According to DFT (r2SCAN), tetragonal Fe2Rh5Ge (P4/mmm) has a volume of 13.5 Å³ per atom.
According to r²SCAN+rVV10, Ba2PdZn (Amm2) has a volume of 32.8 Å³ per atom.
According to optB86b-vdW, orthorhombic AgCu2SbS4 (Pmn21) has a volume of 20.9 Å³ per atom.
According to r²SCAN+rVV10, rhombohedral Y6Se2S3 (R-3m) has a volume of 23.3 Å³ per atom.